monoclinic Na₂Ga₂GeO₆ (space group C2/m), nitrogen incorporated on the oxygen sublattice (N_O), atomic position 4i: 0.25, 0, 0.31 by DD-RSH-CAM => E(+1/0) - E_VBM 2.33 eV, E_CBM - E(+1/0) 4.85 eV, E(0/−1) - E_VBM 3.78 eV, E_CBM - E(0/−1) 3.39 eV
C6H3Cl2OTl (space group P21/c), N on O's site by r2SCAN+rVV10 with HSE06 band edges (remark: further charges may be stable) => number of unpaired electrons (q = 0) 1, number of unpaired electrons (q = -1) 0.00
(001)-oriented tetragonal ordered Ga₀.₅Al₀.₅Sb surface (space group I4̄2d), terminated by a half layer of Sb over GaAl, from the bulk band edges by HSE06 => IP 5.07 eV
FeSbSe (space group P21/c), Fe vacancy, in the growth that favours it most by r2SCAN with HSE06 band edges => defect formation energy ΔHD,q (q = +2, EF = EV) 1.12 eV, defect formation energy ΔHD,q (q = +1, EF = EV) 0.36 eV
Sr4CaO5 (space group I4/m), O vacancy, site 2b at 0 0 0.5 by r2SCAN with HSE06 band edges (remark: further charges may be stable) => emission bandwidth at 300 K for electron capture by a center of charge +2 0.55 eV
BaNbS3 (space group P63/mmc), (10-10) surface, ending in BaS over 2 S by r2SCAN => mean tensile surface stress (τ11 + τ22)/2 -0.3 N/m
(210)-oriented orthorhombic VFeP surface (space group Pnma), terminated by P over V by r2SCAN => surface energy γ 2.07 J/m2
(100)-oriented tetragonal ErCu₄Al₈ surface (space group I4/mmm), terminated by Al over Al and 4 Cu by r2SCAN => work function 4.39 eV